Calculated properties

Calculations on Mg4S5Se3Zn4 (space group R3m) with PET-OMat-S (machine-learned potential) yield a volume of 23.0 Å³/atom.
Calculations on As2Ca2H4MgO10 (space group P-1) with MACE-MPA-0 (machine-learned potential) yield a shear modulus (Hill average) of 38.73 GPa, a Young's modulus (Hill average) of 99.30 GPa, a Poisson's ratio (Hill average) of 0.282, a longitudinal speed of sound in a polycrystal of 6.188 km/s, a transverse speed of sound in a polycrystal of 3.411 km/s and an elastic Debye temperature of 509.1 K.
With LDA, we obtain for MoOsSe2Te2 (space group P2/m) a density of states within about 0.2 eV of the Fermi level of 0.549 states/eV per atom.
Calculations on HfNiSi (space group F-43m) (+3% biaxial strain in the (001) plane, other dimensions held) with PBEsol (remark: without LO-TO splitting) yield a top optical phonon of 299 cm-1.
Calculations on LiO4V2 (space group P2_1/m) (-3% uniaxial strain along [001]) with PBE+rVV10L yield a net moment of 0.43 μB/atom.
With SevenNet-l3i5 (machine-learned potential), we obtain for Ba2TiSnO6 (space group P4/mmm) (-1% biaxial strain in the (001) plane) an energy relative to the unstrained cell of 2.705 meV/atom and a mean in-plane stress, positive in tension of -3.175 GPa.
Calculations on Ge2O6Ti (space group I4/mmm) with PBE (remark: doubtful: it includes the strain energy of another functional's geometry) yield an energy of formation of -1.51 eV/atom.
With PBEsol, we obtain for potassium hexachloroniobate(V) (KNbCl6) (space group F-43m) (+2.4% biaxial strain in the (001) plane, other dimensions held) a calculated band gap of 2.05 eV.